DFT results

[r2SCAN meta-GGA] IrFeZr2 in Fm-3m: shortest Zr–Fe bond length = 2.82 Å, shortest Zr–Ir bond length = 2.82 Å
[r2SCAN meta-GGA] In4Pd2CeNa in Amm2: shortest Pd–In bond length = 2.74 Å, shortest Na–Pd bond length = 2.86 Å, shortest Ce–Pd bond length = 2.87 Å
[r2SCAN+rVV10] C12H12N4O7 in P2_1: shortest C–C distance = 1.37 Å
[r2SCAN meta-GGA] LiNaO in P4/nmm: shortest Li–O bond length = 1.98 Å, shortest Na–O bond length = 2.35 Å
[r2SCAN meta-GGA] Fe5Zr in P6/mmm: shortest Fe–Fe distance = 2.44 Å, shortest Zr–Fe bond length = 2.84 Å
[r2SCAN+rVV10] Cs2RbRhCl6 in Fm-3m: shortest Rh–Cl bond length = 2.34 Å, shortest Rb–Cl bond length = 3.02 Å, shortest Cs–Cl bond length = 3.80 Å
[r2SCAN+rVV10] C30H24N4 in P-1: shortest H–N bond length = 1.02 Å, shortest C–H bond length = 1.08 Å, shortest C–N bond length = 1.34 Å
[r2SCAN+rVV10] Ba3BO3Br3 in P-1: shortest B–O bond length = 1.38 Å, shortest Ba–O bond length = 2.57 Å, shortest Ba–Br bond length = 3.27 Å
[r2SCAN meta-GGA] NdLiOSe in P4/nmm: shortest Nd–O bond length = 2.34 Å, shortest Li–Se bond length = 2.55 Å
[r2SCAN meta-GGA] Al3GaSc6 in P2_1/m: shortest Sc–Ga bond length = 2.77 Å, shortest Sc–Al bond length = 2.84 Å, shortest Sc–Sc distance = 3.01 Å
[r2SCAN+rVV10] Ca3As4 in Fdd2: shortest As–As distance = 2.46 Å, shortest Ca–As bond length = 2.99 Å
[r2SCAN meta-GGA] Cu3Rh2La in P6/mmm: shortest Cu–Cu distance = 2.53 Å, shortest Rh–Cu bond length = 2.61 Å, shortest La–Rh bond length = 2.92 Å
[r2SCAN+rVV10] C21H40N8O11 in P1: shortest H–O bond length = 0.97 Å, shortest H–N bond length = 1.01 Å, shortest C–H bond length = 1.09 Å, shortest C–O bond length = 1.23 Å, shortest C–N bond length = 1.32 Å
[r2SCAN meta-GGA] PdFe2Zr6 in Immm: shortest Fe–Fe distance = 2.18 Å, shortest Zr–Fe bond length = 2.55 Å, shortest Zr–Pd bond length = 2.80 Å
[r2SCAN+U+rVV10] Mn2CaRbI8 in P-3: shortest Mn–I bond length = 2.66 Å, shortest Ca–I bond length = 3.09 Å, shortest Rb–I bond length = 4.19 Å
[r2SCAN meta-GGA] Ni8La2Sb in Amm2: shortest Ni–Ni distance = 2.36 Å, shortest Ni–Sb bond length = 2.42 Å, shortest La–Ni bond length = 2.77 Å